Relaxed structures from a DFT study of interstitial C in Bi3SbTe6 (R-3m)

They can include metastable forms and reference structures, such as a clean host or a free molecule. Learned potentials proposed many of the starting structures, and made any amorphous part.

A periodic cell (Bi18CSb6Te36, charge +2, net moment 2 μB), relaxed in HSE06 with forces of up to 0.19 eV/Å left:
61
Lattice="-4.3691 -2.5225 -10.4233 8.7383 5.045 -10.4233 0 -15.1351 0" pbc="T T T"
Bi 4.357 -0.132 -18.979
Sb 4.353 -7.562 -18.846
Te 4.375 -9.989 -17.148
Te 2.248 -6.364 -17.089
Te 4.342 -2.544 -17.083
Te 2.5 1.296 -16.978
C 4.395 1.711 -16.071
Te 0.016 -5.054 -14.265
Te 2.24 -8.826 -14.18
Te 4.367 -5.147 -14.163
Te 6.61 -1.266 -14.161
Te -0.01 -12.694 -14.126
Te 6.516 -8.796 -14.15
Te 2.115 -1.27 -14.14
Te 4.374 2.444 -14.102
Bi -2.219 -11.361 -12.47
Bi 0.007 -7.561 -12.539
Sb 4.393 -7.597 -12.485
Bi -2.113 -3.83 -12.474
Bi 2.168 -3.82 -12.461
Bi 6.579 -3.811 -12.475
Sb -0.033 -0.051 -12.495
Bi 2.036 -11.268 -12.368
Bi 4.395 -0.154 -12.423
Bi 6.727 3.837 -12.373
Te -2.149 -6.349 -10.467
Te 6.529 1.223 -10.452
Te -2.189 -13.886 -10.42
Te -0.009 -10.113 -10.444
Te 4.393 -10.126 -10.417
Te 2.135 -6.319 -10.366
Te 6.547 -6.332 -10.419
Te 0.007 -2.552 -10.43
Te 4.352 -2.592 -10.405
Te 2.243 1.266 -10.323
Sb 0.108 -5.156 -8.458
Sb 4.203 2.372 -8.511
Bi 2.222 -8.908 -8.355
Bi 6.572 -8.801 -8.394
Bi 6.523 -1.314 -8.379
Bi -2.171 -16.344 -8.341
Bi -0.071 -12.638 -8.338
Bi -2.248 -8.838 -8.329
Bi 4.394 -5.127 -8.326
Bi 2.135 -1.365 -8.345
Te 2.22 -11.458 -6.695
Te -2.271 -11.393 -6.661
Te 0.034 -7.546 -6.714
Te 2.119 -3.898 -6.677
Te 4.332 0.01 -6.707
Te 4.383 -7.626 -6.608
Te -2.45 -3.758 -6.578
Te -0.024 -0.026 -6.596
Te 0 -10.1 -3.82
Te 2.122 -6.3 -3.766
Te 0.034 -2.592 -3.734
Te 2.268 1.286 -3.736
Bi 0.021 -12.56 -2.052
Sb 0.031 -5.062 -2.056
Te -0.004 -7.573 -0.015
Te 0.011 -0.023 -0.038

A periodic cell (Bi18CSb6Te36), relaxed in HSE06 with forces of up to 0.26 eV/Å left:
61
Lattice="-4.3691 -2.5225 -10.4233 8.7383 5.045 -10.4233 0 -15.1351 0" pbc="T T T"
Sb 4.338 -7.555 -18.808
Bi 4.399 -0.004 -18.828
Te 2.071 -13.876 -17.167
Te 4.385 -9.99 -17.162
Te 4.385 -2.501 -17.064
Te 2.239 -6.347 -17.047
Te 4.424 2.03 -15.323
Te 2.301 -8.844 -14.178
Te 6.452 -8.838 -14.168
Te 4.379 -5.087 -14.168
Te 0.004 -5.024 -14.177
Te 0.076 -12.685 -14.148
Te 2.148 -1.149 -14.079
Te 6.56 -1.115 -14.106
C 4.373 2.467 -13.285
Sb -0.019 -15.126 -12.493
Bi 2.46 -11.456 -12.484
Bi 6.285 -11.456 -12.455
Bi -2.141 -11.325 -12.465
Bi 0.051 -7.58 -12.488
Sb 4.414 -7.539 -12.528
Bi -2.224 -3.79 -12.455
Bi 2.201 -3.738 -12.451
Bi 6.61 -3.707 -12.481
Bi 4.356 0.277 -12.321
Te 6.549 -6.261 -10.45
Te -2.225 -13.831 -10.45
Te 0.018 -10.099 -10.417
Te 4.37 -10.082 -10.372
Te 8.702 -10.084 -10.435
Te -2.152 -6.297 -10.425
Te 2.206 -6.32 -10.418
Te 0.002 -2.539 -10.444
Te 4.365 -2.524 -10.358
Te 2.138 -13.881 -10.318
Te 6.587 1.265 -10.327
Bi -2.192 -16.368 -8.477
Sb 0.122 -5.112 -8.515
Bi -2.186 -8.835 -8.415
Bi 6.528 -8.773 -8.406
Bi 4.382 -5.036 -8.361
Bi 2.152 -1.307 -8.353
Sb 4.257 2.446 -8.42
Bi -0.09 -12.609 -8.323
Bi 2.166 -8.846 -8.338
Bi 6.549 -1.277 -8.334
Te -1.983 -3.782 -6.785
Te -2.282 -11.358 -6.66
Te 2.209 -11.406 -6.672
Te 0.002 -7.496 -6.705
Te 2.129 -3.863 -6.672
Te 4.347 0.042 -6.671
Te -0.046 -15.139 -6.624
Te 4.359 -7.58 -6.606
Te 0.018 -10.065 -3.796
Te 2.139 -6.251 -3.757
Te 2.231 -13.83 -3.729
Te -0.088 -2.566 -3.728
Sb 0.011 -5.043 -2.071
Bi -0.014 -12.578 -2.036
Te 0.011 -7.538 -0.045

A periodic cell (Bi18CSb6Te36, charge +4), relaxed in DD-RSH-CAM:
61
Lattice="-4.3691 -2.5225 -10.4233 8.7383 5.045 -10.4233 0 -15.1351 0" pbc="T T T"
Te 4.363 2.491 -20.797
Sb 4.344 -7.591 -18.649
Bi 4.367 0.056 -18.621
Te 4.36 -9.98 -17.088
Te 2.12 -13.851 -17.009
Te 2.18 -6.37 -17.002
Te 4.428 -2.488 -16.771
Te 6.199 -1.464 -14.705
Te 4.332 -12.602 -14.2
Te 4.34 -5.189 -14.16
Te 0.014 -5.036 -14.207
Te 2.044 -1.21 -14.16
Te -0.042 -12.685 -14.107
Te 2.233 -8.784 -14.112
Te 6.47 -8.826 -14.11
Bi 6.492 -3.854 -12.577
Bi 4.277 -0.016 -12.577
Bi 2.148 -3.801 -12.497
Sb -0.025 -15.116 -12.351
Bi -2.185 -11.378 -12.435
Bi 2.164 -11.355 -12.42
Bi 6.53 -11.336 -12.438
Bi 0.05 -7.561 -12.427
Sb 4.372 -7.596 -12.354
Bi -2.154 -3.741 -12.428
Te -2.507 -6.491 -10.482
Te 6.913 1.061 -10.489
Te -2.203 -13.845 -10.396
Te -0.032 -10.077 -10.373
Te 4.385 -10.119 -10.397
Te 2.167 -6.302 -10.398
Te 6.562 -6.245 -10.422
Te -0.007 -2.538 -10.397
Te 2.24 1.24 -10.422
Te 4.387 -2.51 -10.326
Bi -2.177 -16.375 -8.389
Bi -0.021 -12.639 -8.399
Bi 2.208 -8.831 -8.392
Bi 6.52 -8.832 -8.399
Bi 4.347 -5.118 -8.372
Bi 2.108 -1.244 -8.371
Bi 6.347 -1.379 -8.317
Sb 4.334 -12.621 -8.228
Bi -2.139 -8.855 -8.197
Sb -0.001 -5.045 -8.239
Te 2.274 -11.412 -6.667
Te 2.084 -3.841 -6.661
Te -0.03 -15.118 -6.611
Te -2.197 -11.416 -6.585
Te 4.368 -7.599 -6.612
Te 0.064 -7.528 -6.601
Te -2.12 -3.748 -6.601
Te 4.31 0.03 -6.58
Te 2.223 -6.305 -3.854
Te 0.021 -2.488 -3.855
Te -0.011 -10.126 -3.776
Te 2.246 1.284 -3.688
Sb -0.146 -5.128 -2.874
Bi -0.015 -12.626 -1.998
C 0.029 -5.026 -0.683
Te 0.004 -7.153 -0.065

A periodic cell (Bi18CSb6Te36, charge +3, net moment 1 μB), relaxed in DD-RSH-CAM with forces of up to 0.14 eV/Å left:
61
Lattice="-4.3691 -2.5225 -10.4233 8.7383 5.045 -10.4233 0 -15.1351 0" pbc="T T T"
Te 4.364 2.511 -20.821
Bi 4.562 -0.168 -18.954
Sb 4.316 -7.582 -18.758
Te 4.356 -10.045 -17.054
Te 1.868 -13.859 -16.967
Te 2.215 -6.354 -17.047
Te 4.396 -2.561 -17.047
Te 2.295 -8.805 -14.22
Te 6.499 -8.818 -14.209
Te 0.001 -5.064 -14.234
Te 4.369 -5.122 -14.205
Te 2.113 -1.262 -14.152
Te 6.598 -1.255 -14.217
Te 4.424 2.523 -14.248
Te -0.017 -12.792 -14.092
Bi 0.102 -7.603 -12.541
Sb 4.411 -7.534 -12.481
Bi -2.17 -3.846 -12.451
Bi 2.198 -3.815 -12.457
Bi 6.534 -3.79 -12.466
Bi 4.402 -0.003 -12.502
Bi 6.593 3.758 -12.482
Bi -2.375 -11.274 -12.376
Bi 2.385 -11.292 -12.423
Sb 0.005 -0.213 -12.385
Te 4.367 -10.115 -10.465
Te -2.211 -13.905 -10.362
Te 0.011 -10.119 -10.424
Te -2.165 -6.358 -10.371
Te 2.168 -6.334 -10.416
Te 6.55 -6.315 -10.423
Te -0.009 -2.583 -10.398
Te 4.362 -2.52 -10.428
Te 8.729 -2.529 -10.44
Te 2.202 1.249 -10.396
Te 6.55 1.241 -10.41
Sb 4.355 2.377 -8.597
Bi -0.182 -12.769 -8.534
Bi 2.205 -8.793 -8.393
Bi 4.356 -5.037 -8.388
Bi -2.178 -8.919 -8.335
Bi 6.546 -8.751 -8.34
Sb 0.037 -5.113 -8.305
Bi -2.199 -1.345 -8.329
Bi 2.133 -1.316 -8.335
Bi 6.52 -1.269 -8.305
Te -2.253 -11.456 -6.66
Te 4.354 0.047 -6.699
Te 0.01 -7.55 -6.637
Te 4.359 -7.534 -6.648
Te -2.128 -3.892 -6.648
Te 2.143 -3.842 -6.612
Te -0.033 -0.028 -6.607
Te 2.535 -11.345 -6.534
C 4.391 -10.885 -5.659
Te -0.025 -10.096 -3.782
Te 0.011 -2.581 -3.794
Te 2.099 -6.278 -3.745
Te 2.244 1.255 -3.691
Bi -0.064 -12.639 -2.087
Sb -0.009 -5.054 -2.125

A periodic cell (Bi18CSb6Te36, charge +2), relaxed in DD-RSH-CAM with forces of up to 0.18 eV/Å left:
61
Lattice="-4.3691 -2.5225 -10.4233 8.7383 5.045 -10.4233 0 -15.1351 0" pbc="T T T"
Sb 4.354 -7.597 -18.792
Bi 4.373 -0.039 -18.793
Te 4.382 -10.051 -17.096
Te 2.237 -6.332 -17.101
Te 2.131 1.228 -17.113
Te 4.342 -2.541 -17.02
Te -0.008 -5.048 -14.259
Te 0.042 -12.676 -14.171
Te 2.254 -8.802 -14.214
Te 6.464 -8.793 -14.179
Te 4.357 -5.106 -14.201
Te 2.153 -1.193 -14.171
Te 6.609 -1.212 -14.214
Te 4.403 2.542 -14.248
Bi -2.16 -11.366 -12.522
Bi 2.242 -11.305 -12.488
Bi 0.026 -7.559 -12.509
Sb 4.363 -7.558 -12.463
Bi 2.183 -3.756 -12.521
Bi 6.575 -3.764 -12.512
Bi 4.437 0.027 -12.488
Bi 6.547 3.781 -12.481
Bi -2.172 -3.937 -12.439
Sb 0.146 0.083 -12.375
Te 2.154 1.244 -10.466
Te -2.205 -13.869 -10.433
Te -0.019 -10.077 -10.441
Te 4.381 -10.066 -10.445
Te -2.181 -6.329 -10.45
Te 2.167 -6.337 -10.392
Te 6.535 -6.29 -10.449
Te -4.317 -2.491 -10.369
Te -0.005 -2.541 -10.431
Te 4.371 -2.544 -10.442
Te 8.703 -2.522 -10.392
Te 6.579 1.26 -10.444
Bi -0.068 -12.614 -8.454
Bi 2.15 -1.32 -8.454
Sb 4.42 -12.58 -8.426
Bi 2.185 -8.752 -8.444
Bi 6.521 -8.806 -8.369
Sb -0.034 -5.043 -8.368
Bi -2.198 -1.27 -8.449
Bi 6.625 -1.304 -8.447
Bi -2.211 -8.863 -8.324
Bi 4.326 -5.05 -8.323
Te -2.252 -11.396 -6.66
Te 0.006 -7.509 -6.677
Te -2.146 -3.791 -6.672
Te 2.111 -3.821 -6.66
Te 2.24 -11.615 -6.647
Te 4.338 -7.58 -6.595
Te 4.165 0.184 -6.646
Te 0.238 0.138 -6.534
C 2.221 1.281 -5.901
Te -0.006 -10.097 -3.834
Te 2.128 -6.284 -3.778
Te -0.015 -2.618 -3.754
Te 2.24 1.294 -3.676
Bi -0.128 -12.525 -2.015
Sb 0.006 -5.056 -2.041

A periodic cell (Bi18CSb6Te36, charge +1, net moment 1 μB), relaxed in DD-RSH-CAM with forces of up to 0.13 eV/Å left:
61
Lattice="-4.3691 -2.5225 -10.4233 8.7383 5.045 -10.4233 0 -15.1351 0" pbc="T T T"
Sb 4.352 -7.551 -18.804
Bi 4.337 0.002 -18.732
Te 4.382 -9.995 -17.114
Te 2.177 -6.368 -17.109
Te 2.132 -13.892 -17.043
Te 4.346 -2.521 -16.987
Te 6.666 -8.891 -14.295
Te 0.014 -5.021 -14.253
Te 2.234 -8.81 -14.215
Te 4.41 -5.114 -14.244
Te 2.164 -1.202 -14.159
Te 6.601 -1.204 -14.181
Te -0.002 -12.684 -14.117
Te 4.355 -12.582 -14.145
Sb 4.426 -7.582 -12.558
Bi -2.202 -11.339 -12.455
Bi 0.031 -7.551 -12.55
Bi 2.237 -3.808 -12.487
Bi 6.582 -3.781 -12.482
Bi 2.19 -11.325 -12.421
Bi 6.576 -11.301 -12.426
Bi -2.109 -3.766 -12.425
Sb 0.041 -0.004 -12.442
Bi 4.373 0.049 -12.432
Te 2.442 -6.45 -10.676
Te -4.347 -17.633 -10.393
Te 2.202 -13.851 -10.39
Te -2.21 -13.838 -10.403
Te -0.034 -10.053 -10.42
Te 4.394 -10.09 -10.404
Te -2.236 -6.303 -10.39
Te 6.519 -6.286 -10.372
Te 0.036 -2.574 -10.405
Te 4.366 -2.517 -10.418
Te 8.715 -2.522 -10.433
Te 6.607 1.299 -10.331
Sb 0.08 -5.369 -8.78
Bi 4.414 -5.142 -8.489
Bi -2.173 -16.278 -8.382
Bi -0.024 -12.588 -8.377
Bi 2.21 -8.899 -8.363
Bi 6.529 -8.85 -8.355
Bi 6.541 -1.258 -8.356
Bi 2.126 -1.199 -8.368
Sb 4.377 2.528 -8.391
Bi -2.25 -8.887 -8.328
C -0.301 -4.104 -7.13
Te -0.003 -7.577 -6.745
Te 4.364 0.067 -6.668
Te 0.018 -15.057 -6.609
Te -2.251 -11.396 -6.611
Te 2.238 -11.38 -6.648
Te 4.357 -7.564 -6.623
Te 1.649 -3.683 -6.481
Te -2.126 -3.514 -6.35
Te 0.003 -10.081 -3.823
Te 2.115 -6.281 -3.778
Te 2.286 1.288 -3.749
Te 0.012 -2.556 -3.645
Bi 0.051 -12.625 -2.129
Sb -0.007 -5.078 -2.065

A periodic cell (Bi18CSb6Te36, net moment 2 μB), relaxed in DD-RSH-CAM:
61
Lattice="-4.3691 -2.5225 -10.4233 8.7383 5.045 -10.4233 0 -15.1351 0" pbc="T T T"
Sb 4.357 -7.503 -18.906
Bi 4.386 -0.043 -18.822
Te 4.402 -9.933 -17.171
Te 2.078 1.199 -17.152
Te 2.242 -6.359 -17.08
Te 4.367 -2.527 -17.011
Te 4.401 2.523 -15.256
Te 0.075 -12.683 -14.153
Te 2.302 -8.88 -14.179
Te 6.474 -8.878 -14.167
Te 4.388 -5.097 -14.208
Te 0.017 -5.044 -14.243
Te 2.163 -1.158 -14.155
Te 6.562 -1.135 -14.176
C 4.36 -12.609 -13.187
Bi -2.155 -11.344 -12.473
Bi 0.07 -7.575 -12.501
Sb 4.397 -7.555 -12.52
Bi -2.186 -3.802 -12.484
Bi 2.206 -3.762 -12.478
Bi 6.583 -3.722 -12.498
Sb 0.005 0.004 -12.486
Bi 2.386 -11.477 -12.382
Bi 6.338 -11.474 -12.378
Bi 4.354 0.239 -12.379
Te 2.221 -6.321 -10.467
Te -2.206 -13.858 -10.447
Te 2.111 -13.914 -10.364
Te 0.007 -10.098 -10.391
Te -2.161 -6.32 -10.444
Te 6.557 -6.279 -10.443
Te 0.005 -2.553 -10.449
Te 4.365 -2.508 -10.399
Te 8.72 5.032 -10.416
Te 4.369 -10.055 -10.347
Te 6.581 1.242 -10.345
Sb 0.053 -5.09 -8.495
Bi -2.171 -1.257 -8.454
Sb 4.302 -12.648 -8.388
Bi -2.197 -8.828 -8.38
Bi 6.529 -8.794 -8.394
Bi 4.365 -5.057 -8.385
Bi -0.065 -12.625 -8.326
Bi 2.16 -8.828 -8.32
Bi 2.143 -1.31 -8.327
Bi 6.541 -1.283 -8.32
Te -2.02 -3.844 -6.76
Te -2.279 -11.364 -6.657
Te -0.016 -7.491 -6.658
Te 2.128 -3.861 -6.664
Te 2.212 -11.388 -6.644
Te 4.365 -7.564 -6.588
Te -0.028 -0.019 -6.582
Te 4.348 0.045 -6.646
Te 0.013 -10.079 -3.816
Te 2.148 -6.268 -3.782
Te 2.223 1.283 -3.767
Te -0.084 -2.573 -3.743
Bi -0.015 -12.608 -2.06
Sb 0.019 -5.03 -2.097
Te 0.004 -7.537 -0.033

A periodic cell (Bi18CSb6Te36, charge -1, net moment 1 μB), relaxed in DD-RSH-CAM:
61
Lattice="-4.3691 -2.5225 -10.4233 8.7383 5.045 -10.4233 0 -15.1351 0" pbc="T T T"
Sb 4.335 -7.566 -18.815
Bi 4.4 -0.033 -18.833
Te 2.09 -13.918 -17.155
Te 4.412 -10.01 -17.132
Te 2.215 -6.364 -17.041
Te 4.37 -2.514 -17.021
Te 4.497 2.271 -15.255
Te 0.076 -12.678 -14.169
Te 2.301 -8.869 -14.2
Te 6.475 -8.868 -14.181
Te 4.383 -5.09 -14.219
Te 0.019 -5.048 -14.246
Te 2.157 -1.144 -14.137
Te 6.527 -1.097 -14.143
C 4.357 -12.612 -13.166
Sb 0 -15.118 -12.48
Bi -2.155 -11.339 -12.486
Bi 0.067 -7.578 -12.514
Sb 4.406 -7.542 -12.526
Bi -2.212 -3.802 -12.49
Bi 2.198 -3.745 -12.487
Bi 6.605 -3.705 -12.507
Bi 2.429 -11.469 -12.419
Bi 6.298 -11.457 -12.392
Bi 4.326 0.296 -12.332
Te -2.219 -13.837 -10.452
Te 2.238 -6.333 -10.489
Te 6.559 -6.27 -10.456
Te 0.013 -2.548 -10.46
Te -0.009 -10.098 -10.388
Te 8.73 -10.079 -10.418
Te -2.157 -6.313 -10.448
Te 4.358 -2.522 -10.369
Te 2.084 -13.908 -10.343
Te 4.37 -10.053 -10.337
Te 6.587 1.249 -10.322
Sb 0.075 -5.086 -8.53
Bi -2.155 -1.245 -8.466
Sb 4.309 -12.632 -8.369
Bi -2.201 -8.838 -8.399
Bi 6.52 -8.788 -8.381
Bi 4.365 -5.052 -8.388
Bi -0.079 -12.625 -8.318
Bi 2.152 -8.829 -8.323
Bi 2.144 -1.296 -8.339
Bi 6.548 -1.288 -8.324
Te -1.959 -3.832 -6.816
Te -0.024 -7.494 -6.672
Te 2.131 -3.873 -6.666
Te -0.031 -15.143 -6.566
Te -2.283 -11.357 -6.639
Te 2.199 -11.38 -6.635
Te 4.352 -7.569 -6.573
Te 4.357 0.037 -6.647
Te 0.017 -10.064 -3.851
Te 2.213 -13.844 -3.768
Te 2.144 -6.258 -3.799
Te -0.1 -2.561 -3.733
Bi -0.02 -12.589 -2.069
Sb 0.005 -5.056 -2.083
Te 0.005 -7.543 -0.059

A periodic cell (Bi18CSb6Te36, charge -2), relaxed in DD-RSH-CAM:
61
Lattice="-4.3691 -2.5225 -10.4233 8.7383 5.045 -10.4233 0 -15.1351 0" pbc="T T T"
Te 4.361 -12.607 -20.811
Sb 4.293 -7.552 -18.757
Bi 4.395 0.029 -18.727
Te 2.1 -13.854 -17.12
Te 4.387 -10.024 -17.115
Te 2.258 -6.315 -17.024
Te 4.311 -2.51 -17.013
Te 6.651 -8.866 -14.273
Te 2.24 -8.816 -14.258
Te 4.433 -5.061 -14.293
Te -0.034 -5.004 -14.323
Te 2.106 -0.999 -14.262
Te 4.344 -12.557 -14.174
Te 6.543 -1.174 -14.152
Te -0.043 -12.692 -14.091
Bi 2.212 -3.616 -12.664
Bi -0.112 -7.599 -12.639
Sb 4.511 -7.588 -12.594
Bi 2.186 -11.304 -12.451
Bi -2.161 -3.78 -12.453
Bi 6.551 -3.759 -12.487
Sb -0.023 -15.125 -12.362
Bi -2.202 -11.341 -12.425
Bi 6.51 -11.328 -12.393
Bi 4.358 0.048 -12.418
Te 2.216 -6.271 -11.133
Te -2.187 -13.866 -10.42
Te 2.157 -13.849 -10.382
Te -0.015 -9.996 -10.406
Te 4.303 -9.955 -10.417
Te -2.141 -6.33 -10.436
Te 6.479 -6.288 -10.448
Te 0.069 -2.598 -10.421
Te 4.319 -2.553 -10.443
Te 8.699 -2.51 -10.397
Te 6.547 1.279 -10.424
C 2.066 -6.296 -9.03
Bi -2.267 -8.834 -8.371
Bi 6.499 -8.792 -8.386
Bi 2.15 -1.259 -8.385
Bi 0.009 -12.593 -8.339
Sb 4.291 -12.556 -8.345
Bi 2.084 -8.525 -8.266
Sb 0.27 -5.265 -8.305
Bi 4.026 -5.21 -8.284
Bi -2.178 -1.332 -8.329
Bi 6.514 -1.294 -8.348
Te -2.263 -11.394 -6.655
Te 4.359 0.12 -6.696
Te 2.215 -11.451 -6.59
Te -0.001 -0.003 -6.624
Te -0.155 -7.561 -6.467
Te -2.278 -3.751 -6.53
Te 2.11 -3.743 -6.484
Te 4.382 -7.583 -6.449
Te 0.001 -10.11 -3.782
Te 1.96 -6.335 -3.85
Te -0.06 -2.567 -3.675
Te 2.249 1.296 -3.681
Bi -0.004 -12.587 -1.992
Sb -0.019 -5.008 -1.971

A periodic cell (Bi18CSb6Te36, charge +2, net moment 2 μB), relaxed in DD-RSH-CAM with forces of up to 0.12 eV/Å left:
61
Lattice="-4.3691 -2.5225 -10.4233 8.7383 5.045 -10.4233 0 -15.1351 0" pbc="T T T"
Bi 4.353 -0.139 -18.977
Sb 4.356 -7.556 -18.842
Te 4.375 -9.998 -17.141
Te 2.236 -6.366 -17.064
Te 4.338 -2.535 -17.047
Te 2.488 1.283 -16.975
C 4.395 1.71 -16.069
Te 0.018 -5.056 -14.302
Te 2.233 -8.834 -14.201
Te 6.524 -8.805 -14.173
Te 4.366 -5.135 -14.183
Te 2.121 -1.271 -14.158
Te 6.595 -1.26 -14.175
Te -0.01 -12.689 -14.142
Te 4.373 2.455 -14.096
Bi -2.23 -11.363 -12.481
Bi 0.014 -7.556 -12.546
Sb 4.395 -7.602 -12.493
Bi -2.107 -3.828 -12.488
Bi 2.16 -3.826 -12.47
Bi 6.592 -3.812 -12.485
Sb -0.027 -0.046 -12.486
Bi 2.048 -11.28 -12.366
Bi 4.382 -0.146 -12.415
Bi 6.713 3.832 -12.378
Te -2.147 -6.354 -10.467
Te 6.528 1.216 -10.453
Te -2.189 -13.883 -10.422
Te -0.022 -10.106 -10.434
Te 4.388 -10.12 -10.418
Te 2.147 -6.327 -10.375
Te 6.542 -6.331 -10.42
Te 0.008 -2.551 -10.429
Te 4.354 -2.602 -10.399
Te 2.226 1.257 -10.338
Sb 0.107 -5.153 -8.467
Sb 4.229 2.392 -8.503
Bi 6.561 -8.808 -8.387
Bi 6.535 -1.313 -8.366
Bi -2.159 -16.343 -8.341
Bi -0.059 -12.647 -8.334
Bi 2.225 -8.898 -8.345
Bi -2.259 -8.838 -8.319
Bi 4.387 -5.139 -8.316
Bi 2.132 -1.348 -8.337
Te 2.226 -11.452 -6.674
Te 0.026 -7.546 -6.694
Te 2.114 -3.891 -6.656
Te 4.342 0.017 -6.688
Te -2.257 -11.393 -6.637
Te 4.382 -7.63 -6.569
Te -2.444 -3.765 -6.574
Te -0.021 -0.025 -6.559
Te 0 -10.102 -3.864
Te 2.133 -6.301 -3.787
Te 0.027 -2.588 -3.752
Te 2.256 1.281 -3.76
Bi 0.025 -12.557 -2.069
Sb 0.031 -5.065 -2.062
Te -0.004 -7.572 -0.014
Te 0.018 -0.014 -0.035

A periodic cell (Bi18CSb6Te36), relaxed in DD-RSH-CAM with forces of up to 0.10 eV/Å left:
61
Lattice="-4.3691 -2.5225 -10.4233 8.7383 5.045 -10.4233 0 -15.1351 0" pbc="T T T"
Sb 4.337 -7.552 -18.794
Bi 4.399 -0.017 -18.829
Te 2.069 -13.887 -17.166
Te 4.395 -10.019 -17.146
Te 2.228 -6.347 -17.017
Te 4.386 -2.498 -17.025
Te 4.431 2.052 -15.318
Te 0.071 -12.676 -14.17
Te 2.289 -8.846 -14.206
Te 6.465 -8.844 -14.194
Te 4.377 -5.08 -14.193
Te 0.009 -5.026 -14.216
Te 2.158 -1.15 -14.102
Te 6.543 -1.108 -14.13
C 4.371 2.475 -13.267
Sb -0.019 -15.128 -12.491
Bi 2.444 -11.45 -12.484
Bi 6.295 -11.45 -12.456
Bi -2.152 -11.324 -12.479
Bi 0.051 -7.573 -12.498
Sb 4.414 -7.545 -12.531
Bi -2.211 -3.791 -12.464
Bi 2.197 -3.741 -12.458
Bi 6.615 -3.707 -12.495
Bi 4.355 0.26 -12.326
Te -2.227 -13.827 -10.454
Te 6.547 -6.258 -10.452
Te 0.015 -10.097 -10.41
Te 4.37 -10.078 -10.369
Te 8.703 -10.079 -10.432
Te -2.152 -6.303 -10.431
Te 2.217 -6.327 -10.428
Te 0.006 -2.536 -10.45
Te 4.367 -2.52 -10.354
Te 2.125 -13.886 -10.323
Te 6.588 1.258 -10.327
Bi -2.175 -16.363 -8.475
Sb 0.123 -5.108 -8.513
Bi -2.197 -8.831 -8.401
Bi 6.515 -8.771 -8.399
Sb 4.26 2.451 -8.42
Bi -0.089 -12.617 -8.314
Bi 2.177 -8.844 -8.329
Bi 4.38 -5.049 -8.35
Bi 2.141 -1.305 -8.339
Bi 6.559 -1.275 -8.319
Te -1.977 -3.787 -6.787
Te 2.203 -11.403 -6.65
Te 0.001 -7.5 -6.684
Te 4.346 0.035 -6.654
Te -0.049 -15.138 -6.582
Te -2.275 -11.35 -6.634
Te 4.356 -7.575 -6.562
Te 2.133 -3.865 -6.646
Te 2.218 -13.832 -3.753
Te 0.02 -10.065 -3.843
Te 2.148 -6.248 -3.787
Te -0.087 -2.557 -3.748
Bi -0.016 -12.569 -2.05
Sb 0.013 -5.047 -2.073
Te 0.01 -7.54 -0.042

A periodic cell (Bi18CSb6Te36, charge +1, net moment 1 μB), relaxed in HSE06:
61
Lattice="-4.3691 -2.5225 -10.4233 8.7383 5.045 -10.4233 0 -15.1351 0" pbc="T T T"
Sb 4.363 -7.544 -18.77
Bi 4.354 -0.033 -18.829
Te 4.338 -10.08 -17.19
Te 2.155 1.206 -17.157
Te 2.255 -6.339 -17.06
Te 4.393 -2.52 -17.076
Te 2.195 -9.122 -14.502
Te 5.995 -8.95 -14.325
Te -0.01 -12.723 -14.153
Te 0.009 -5.038 -14.244
Te 2.12 -1.218 -14.186
Te 6.63 -1.22 -14.158
Te 4.359 2.423 -14.198
Te 4.406 -5.001 -14.111
C 4.023 -8.512 -13.75
Bi 2.182 -11.471 -12.462
Bi -2.179 -11.313 -12.474
Bi -0.003 -7.561 -12.533
Bi -2.172 -3.792 -12.472
Bi 2.169 -3.729 -12.503
Bi 6.615 -3.705 -12.459
Sb 0.005 -0.022 -12.468
Bi 6.487 3.717 -12.464
Bi 4.367 -0.04 -12.436
Sb 4.465 -7.242 -12.14
Te -2.205 -13.885 -10.485
Te 0.013 -10.106 -10.459
Te 4.347 -10.055 -10.468
Te -2.1 -6.343 -10.503
Te 2.188 -6.321 -10.479
Te -4.327 -10.073 -10.393
Te 4.378 -2.553 -10.398
Te -0.006 -2.528 -10.428
Te 2.178 1.234 -10.434
Te 6.58 1.229 -10.438
Te 6.784 -6.148 -10.171
Bi -2.17 -8.857 -8.353
Bi 2.161 -8.836 -8.431
Bi 6.526 -8.849 -8.447
Bi -2.189 -1.282 -8.423
Bi 2.17 -1.27 -8.4
Bi 6.565 -1.267 -8.376
Sb 4.377 2.519 -8.434
Bi 0.027 -12.569 -8.284
Sb -0.032 -5.035 -8.349
Bi 4.377 -5.044 -8.311
Te -0.02 -15.134 -6.673
Te 2.294 -11.377 -6.705
Te 4.341 -7.614 -6.688
Te 0.022 -7.479 -6.694
Te -2.11 -3.826 -6.701
Te 2.116 -3.809 -6.673
Te 4.37 0.091 -6.723
Te -2.092 -11.299 -6.575
Te 0.03 -10.075 -3.76
Te 2.126 -6.263 -3.769
Te 2.219 -13.82 -3.71
Te -0.02 -2.593 -3.718
Sb 0.038 -5.034 -2.024
Bi 0.108 -12.502 -1.902
Te -0.005 -0.017 -0.026
